Calculated properties

According to r2SCAN, In2Ag2La3 [#12] has a spectral width of the hyperbolic regime of 0.00 eV and an average interband ε₂ between 800 and 2500 nm of 39.

At the r2SCAN level, Ag2Sr3Ge4 [#12] shows an E_f of -0.54 eV per atom.

According to r2SCAN, Zn2IrMgBa [#123] has a DOS at the Fermi level of 0.53 per eV per atom.

According to r2SCAN, ordered Ba1.5Sr0.5YSbO6 [#146] has a ΔE_hull of 9 meV/atom, an atomisation energy per atom of 5.71 eV per atom, a theoretical density of 6.25 g cm⁻³ and a formation energy E_f calculated with spin–orbit coupling (SOC) of -2.938 eV per atom.